Simulation summary

Compound  System  Theory  Remark  Quadrupole coupling eQVzz/h of ⁹¹Zr [MHz]
baddeleyite (ZrO$_2$)  sulfur-on-oxygen substitution, charge -1, spin 1/2, on the O site with 3 Zr at a mean 2.09 Å, about C1 symmetry, nucleus: Zr with 6 O at 2.15 to 2.29 Å and 1 S at 2.42 Å, with the most spin  PBEsol on HSE06 geometries  not checked against measurements  19.6